aqueous species Al(OH)2(H2O)3⁺, trigonal bipyramidal, spin multiplicity 1 | B3LYP-D4/C-PCM with 12 explicit outer waters | Al–O(H) bond length (avg.): 1.781 angstrom | average aluminum–water bond length: 1.913 angstrom | average number of solute–outer water hydrogen bonds with the solute as donor: 6.5 | mean number of hydrogen bonds donated to the solute by outer-shell water molecules: 3.5